Computed values

Compound, Case, Theory, Remark, Result
elementary step Cu(acac)2* → Cu(CH3C(O)CHC(CH2)O)(acac)* + H* over Cu(111), acac: acetylacetonate, harmonic transition-state theory on RPBE//rev-vdW-DF2, -, "log10 of the backward rate constant in s⁻¹ (300 °C, per site at unit coverages) 5.2; log10 of the reaction probability per collision from the gas (300 °C) -26.2"
reaction Cu(CH3N(CH3)CH2CH(CH2)O)(dmap)* → Cu(dmap)* + CH3N(CH3)CH2CH(CH2)O* on Al-terminated θ-CuAl2(001), dmap: 1-dimethylamino-2-propoxide, harmonic transition-state theory on r2SCAN+rVV10//rev-vdW-DF2, "the same calculation in rev-vdW-DF2 missed its lab check on barriers; the surface itself rearranges; the barrier may be too low, as DFT didn't follow the whole path", "log10 of the backward rate constant in s⁻¹ (300 °C, per site at unit coverages) -4.0"